First-principles data

reaction [CH3][N]1[SiH]2[N]([CH3])[C]12[CH3]* → cyclo[C(CH3)(NCH3)N(CH3)SiH]* on Ni(111) / optB88-vdW//rev-vdW-DF2 (remark: the same calculation in rev-vdW-DF2 missed its lab check; it probably has a faster way to split; only an estimate, as no saddle converged; the top lies below the separated reactants or products) / activation barrier from the adsorbed reactant 0.80 eV / energy of the transition state relative to the gas-phase reactant -2.75 eV
clean m-HfO2(-111), Cl atom (bonded to 2 Hf of the surface) of reacted GeCl4 (split into Cl3Ge (on Hf and O) and Cl (on Hf)), adsorbed at a surface density of 0.76 × 10¹⁴ per cm² / HSE06 ΔSCF on r²SCAN+rVV10 geometries (remark: not checked against measurements; other products may be lower) / core-level Cl 2p3/2 binding-energy shift (relative to Cl bonded to Ge in gaseous GeCl4) -3.03 eV